Simulation summary

With r2SCAN+U, we obtain for RbBaNpO₄ [I4mm, #107] a ΔE_hull of 0.0 meV atom⁻¹ and a density ρ of 6.63 g/cm³.